Computed values

## a-InGaZnO (In:Ga:Zn = 1:1:4), Ga atom (bonded to 4 O; 3.97 Å from the defect) (the lower in coupling of 2 such) at an O vacancy with one H 4.2 Å away (charge -1; as H on metal; the missing O was bonded to 4 Zn; the metals nearest to the vacant site are Zn at 1.5 Å, Zn at 1.7 Å, In at 2.1 Å, Zn at 2.7 Å and Zn at 3.3 Å)
r²SCAN results
remark: such values missed their lab check; a learned potential made the glass; it may ionize in a larger cell; metals trap two of the electrons, and in HSE06 such forms are almost never as stable as charge +1
quadrupole coupling C_Q of ⁷¹Ga: 8.9 MHz
field-gradient asymmetry η: 0.85

## amorphous Ga-Zn oxide (Ga:Zn = 2:1), Ga atom (bonded to 4 O; 3.66 Å from the defect) at an O vacancy (charge 0; the missing O was bonded to 2 Ga and 1 Zn; nearest metals Ga at 1.2 Å, Ga at 1.5 Å, Zn at 2.7 Å, Ga at 3.5 Å and Zn at 3.6 Å)
LAK on r2SCAN geometries results
remark: such values missed their lab check; a learned potential made the glass; includes a lasting rearrangement of the glass
quadrupole coupling C_Q of ⁷¹Ga: -12.6 MHz